First-principles data

With HSE06, we obtain for NaScB$_{2}$O$_{5}$ (#14) a calculated minimum vertical gap between the valence and conduction bands of 7.05 eV and a calculated band gap with SOC of 7.01 eV.

With r2SCAN, we obtain for Sr$_{2}$AuZnN (#11) an occupation n_5d per Au atom of 9.8, an Au 5d-band center vs. E$_{F}$ (occupied states) of -4.64 eV, an occupation n_3d per Zn atom of 10, a Zn 3d-band center vs. E$_{F}$ (occupied states) of -7.44 eV, an occupation n_2p per N atom of 4.8 and a N 2p-band center vs. E$_{F}$ (occupied states) of -2.34 eV.

With r2SCAN+rVV10, we obtain for C$_{16}$H$_{14}$MnN$_{8}$ (#14) an average spin moment per Mn atom including induced moments of 5 μB.

With r2SCAN, we obtain for MgMnCu$_{4}$ (#216) a net magnetic moment μ of 0.70 μB per atom.

Calculations on Li2SnSe3 (Cc) with r2SCAN+rVV10 yield a C46 of -1.1 GPa.

With r2SCAN, we obtain for AuAsF6 (Ia-3) a VB1–VB2 splitting of 0.00 eV.

With r2SCAN, we obtain for Pt$_{3}$GaB (#11) a V/N of 14.1 A^3/atom.

With r2SCAN, we obtain for Mo$_{2}$Ni$_{6}$P$_{3}$ (#59) a calculated band gap E$_{g}$ of 0.00 eV.

Calculations on Na3SbS4 (I-43m) with r2SCAN yield a VB1–VB2 splitting of 0.00 eV.

With r2SCAN, we obtain for Zr$_{6}$Pt$_{2}$P (#189) a B$_{0}$ of 145 GPa.

Calculations on Tl3Nd2PmSe6 (C2/m) with r2SCAN+rVV10 yield an electron effective mass along the a axis of 0.50 mₑ, an electron m* (∥ b) of 0.50 mₑ and an effective electron mass along c* of 4.5 mₑ.

With r2SCAN+rVV10, we obtain for KLiTcCl$_{6}$ (#163) an electron effective mass m* of 14.00 mₑ.

With r2SCAN, we obtain for TaPd$_{5}$Zn (#123) a mean imaginary part of the interband dielectric function from 800 to 2500 nm of 11.

With r2SCAN+rVV10, we obtain for Ba5As4 (Cmce) a C44 of 15.8 GPa, a C55 of 22.1 GPa and a C66 of 10.3 GPa.

With r2SCAN, we obtain for Mg$_{2}$TiPd$_{8}$ (#12) a V/N of 15.2 A^3/atom.

With r2SCAN, we obtain for PtAgAu2 (P4/mmm) a DOS at E$_{F}$ with SOC of 0.40 per eV per atom.

With r2SCAN, we obtain for LaScTaIr$_{2}$ (#119) a V/N of 21.4 A^3/atom.

With r2SCAN, we obtain for LaSc2Pd4Al (R-3m) a mean imaginary part of the interband dielectric function from 800 to 2500 nm of 49.

With r2SCAN, we obtain for TiW$_{3}$B$_{4}$ (#25) (remark: metallic, and in good metals electrons carry most of the heat) an electronic heat conductivity λ$_{e}$ at room temperature by the Wiedemann–Franz–Lorenz law of 44 W m⁻¹ K⁻¹, a Pugh's ductility index (B/G) of 1.45, a v$_{l}$ of 6.95 km s⁻¹, a transverse sound velocity of 4.17 km s⁻¹, an average sound speed v$_{avg}$ of 4.61 km s⁻¹, a Debye temperature of 631 K and a κ$_{min}$ of 1.8 W m⁻¹ K⁻¹.

Calculations on La$_{2}$AgS$_{4}$ (#14) with HSE06 yield a calculated band gap E$_{g}$ of 2.68 eV.

Calculations on Zn$_{7}$Al$_{2}$ (#162) with r2SCAN yield a mean Bader effective charge Q$_{B}$ of Zn of -0.16 e and a mean Bader effective charge Q$_{B}$ of Al of 0.57 e.

Calculations on Ta$_{6}$Mo$_{5}$Si (#71) with r2SCAN yield an interband ε$_{2}$ at 0.5 eV of 77, an interband ε$_{2}$ at 0.75 eV of 56, an interband ε$_{2}$ at 1 eV of 41, an interband ε$_{2}$ at 1.25 eV of 38, an interband ε$_{2}$ at 1.5 eV of 38 and an interband ε$_{2}$ at 2 eV of 29.

Calculations on Cs$_{2}$YScTe$_{4}$ (#10) with r2SCAN+rVV10 yield a VB1–VB2 splitting of 0.00 eV.

Calculations on CaScInGa (#99) with r2SCAN yield a mean imaginary part of the interband dielectric function from 800 to 2500 nm of 24.